1. interstitial H in amorphous Ga-Sn oxide (Ga:Sn = 1:1), charge -1, with H bonded to Sn at 1.68 Å, and 2.29 Å from the nearest O: r2SCAN meta-GGA (remark: a learned potential made the glass; this method's wavenumbers just missed their lab check) highest-frequency H vibrational mode (harmonic) 2036 cm⁻¹, net Bader charge of H -0.29 e
2. H_i in a-Al-Sn-Zn-O (Al:Sn:Zn = 1:2:4), q = -1, d(H–Zn) = 1.63 Å, 1.78 Å, d_min(H···O) = 2.33 Å: r2SCAN meta-GGA (remark: a learned potential made the glass; this method's wavenumbers just missed their lab check) highest-frequency H vibrational mode (harmonic) 1579 cm⁻¹, net Bader charge of H -0.43 e